Computed values

At the HSE06-D3(BJ)//r2SCAN+rVV10 level, the reaction Al* + 3 F* + TMEDA(g) → Al vacancy + AlF3(TMEDA)(g) (TMEDA = tetramethylethylenediamine) at a top Al atom (originally bonded to 5 F) on α-phase AlF3(11-20) (1.39 nm² slab cell) (remark: not checked against measurements) shows an overall reaction energy per atom removed of 1.79 eV.